Calculated properties

1. monoclinic CrPSe3 (P21/m): r2SCAN+rVV10 other spins edge below the valence band top 0.25 eV, other spins edge above the conduction band bottom 0.37 eV
2. triclinic Yb2Te2S2O13 (P-1): DFT (r2SCAN) electrons per atom (filled shells, Yb 5d) 1.2, band centre from the valence band top (filled shells, Yb 5d) -3.69 eV, electrons per atom (filled shells, Yb 4f) 13, band centre from the valence band top (filled shells, Yb 4f) -1.27 eV, electrons per atom (filled shells, Te 5s) 1.3, band centre from the valence band top (filled shells, Te 5s) -7.77 eV
3. orthorhombic CoGe2 (Cmce): DFT (r2SCAN) unscreened plasma energy of free electrons 3.70 eV, least unscreened plasma energy over polarisations 1.69 eV, sunlight absorbed by an opaque piece 47 %, daylight through a 10 nm film 25 %, mean interband ε2 from 800 to 2500 nm 30
4. orthorhombic AlCo2Gd2 (Immm): DFT (r2SCAN) resistivity times mean free path along worst axis 23.5 ×10⁻¹⁶ Ω m², spin polarisation of current -28 %
5. Sr3Pd4Ge2 (C2/m): DFT (r2SCAN) reflectance (450 nm) 43 %, reflectance (550 nm) 49 %, reflectance (633 nm) 51 %, reflectance (650 nm) 51 %
6. Y5IrAu2 (Pbam): DFT (r2SCAN) resistivity times mean free path along worst axis 33.3 ×10⁻¹⁶ Ω m²
7. MnTaMoO6 (P42nm): r2SCAN+U electron density of states mass 7.5 m_e, effective density of conduction states at 300 K 5.2e+20 per cm³, distance to the next conduction band of its spin 0.00 eV, hole mass 1.7 m_e, hole density of states mass 5.2 m_e, effective density of valence states at 300 K 3e+20 per cm³
8. monoclinic GaAg2Mg2 (C2/m): DFT (r2SCAN) energy of formation -0.15 eV/atom
9. hexagonal Ga6Ni3La2 (P-62m): DFT (r2SCAN) colour CIELAB (L*) 73, colour CIELAB (a*) 6, colour CIELAB (b*) -3, colour CIELAB (C*) 7
10. Rb2HfGe3O9 (P63/m): DFT (r2SCAN) volume 15.9 Å³/atom
11. MnSiS4 (C2/m): r2SCAN+rVV10 electrons per atom (filled shells, Mn 3d) 5.3, band centre from the valence band top (filled shells, Mn 3d) -3.44 eV, electrons per atom (filled shells, Si 3p) 2.3, electrons per atom (filled shells, S 3p) 4.5, band centre from the valence band top (filled shells, S 3p) -3.02 eV
12. phenacite-type Ge3N4: DFT (r2SCAN) distance to the next valence band 0.00 eV
13. monoclinic Zn3Pt2Zr2 (C2/m): DFT (r2SCAN) elastic constant (C46) -1.4 GPa
14. CoBr2 (P-3m1): r2SCAN+U+rVV10 field gradient Vzz (Co) 8.63 ×10²¹ V/m², field gradient's asymmetry (Co) 0.00, quadrupole coupling size (Co) 87.6 MHz, highest NQR line (Co) 18.8 MHz, field gradient Vzz (Br) -3.75 ×10²¹ V/m², field gradient's asymmetry (Br) 0.00
15. orthorhombic Sn3SrSb4 (Pnma): r2SCAN+rVV10 elastic constant (C11) 56.8 GPa, elastic constant (C12) 27.1 GPa, elastic constant (C13) 18.7 GPa, elastic constant (C22) 78.7 GPa, elastic constant (C23) 21.2 GPa, elastic constant (C33) 51.2 GPa
16. orthorhombic RhMn2 (Cmcm): DFT (r2SCAN) reflectance (450 nm) 58 %, reflectance (550 nm) 58 %, reflectance (633 nm) 60 %, reflectance (650 nm) 60 %
17. monoclinic PdSr2Si2 (C2/m): DFT (r2SCAN) mean Bader charge (Sr) 1.36 e, mean Bader charge (Pd) -1.05 e, mean Bader charge (Si) -0.83 e
18. Au4In2Bi3 (C2/m): r2SCAN+rVV10 absorption of a small sphere in water (400 to 700 nm) 12 μm²/μm³, absorption of a small sphere in water (700 to 1350 nm) 2.8 μm²/μm³
19. orthorhombic Ru3Fe (Pmmn): DFT (r2SCAN) largest spin moment within a sphere 2.75 μB
20. rhombohedral TiMn3Cu2S8 (R-3m): hybrid DFT (HSE06) calculated gap of one spin 1.04 eV
21. CsPbPuCl6 (P1): r2SCAN+rVV10 energy of formation -2.10 eV/atom
22. orthorhombic TaCu3Se2S2 (Cmm2): r2SCAN shifted to the HSE06 gap onset of direct absorption at 1 per μm 3.20 eV, calculated onset above band gap 0.60 eV, onset of direct absorption at 10 per μm 3.35 eV, direct absorption at 589 nm 0.00 per μm, efficiency of an ideal solar cell 0.5 μm thick by direct absorption 2.3 %
23. rhombohedral IrSe2F (R3m): r2SCAN+rVV10 distance to the next valence band 0.04 eV
24. C36H36N2O3Zn (C2): r2SCAN+rVV10 shifted to the HSE06 gap refractive index at long wavelengths 1.86, electronic permittivity 3.48, refractive index at 589 nm 2.03, birefringence at long wavelengths 0.471, birefringence at 589 nm 0.638, onset of direct absorption at 1 per μm 2.68 eV
25. tetragonal SnAu2Dy2 (P42/mnm): DFT (r2SCAN) bulk modulus 88 GPa
26. orthorhombic In4IrLa (Cmcm): DFT (r2SCAN) volume 23.9 Å³/atom
27. tetragonal AlCu2Sc2 (P4/mbm): DFT (r2SCAN) absorption of a small sphere in water (400 to 700 nm) 21 μm²/μm³, absorption of a small sphere in water (700 to 1350 nm) 5.1 μm²/μm³
28. monoclinic HfCu2Te3 (C2/m): r2SCAN shifted to the HSE06 gap refractive index at long wavelengths 3.59, electronic permittivity 12.9, refractive index at 589 nm 4.00, birefringence at long wavelengths 0.406, birefringence at 589 nm 0.826, onset of direct absorption at 1 per μm 0.79 eV
29. tetragonal AuPd7Se2 (I4/mmm): DFT (r2SCAN) permittivity at 633 nm (ε1) -4.0, permittivity at 633 nm (ε2) 22
30. Sc8OsAg2 (C2/m): DFT (r2SCAN) permittivity at 633 nm (ε1) 4.5, permittivity at 633 nm (ε2) 16
31. tetragonal Al2TaSc (P4/mmm): DFT (r2SCAN) elastic constant (C11) 237 GPa, elastic constant (C12) 54.7 GPa, elastic constant (C13) 67.0 GPa, elastic constant (C33) 204 GPa, elastic constant (C44) 107 GPa, elastic constant (C66) 37.8 GPa
32. PdZn3Al12 (P4/mmm): DFT (r2SCAN) absorption of a small sphere in water (400 to 700 nm) 4.9 μm²/μm³, absorption of a small sphere in water (700 to 1350 nm) 1.2 μm²/μm³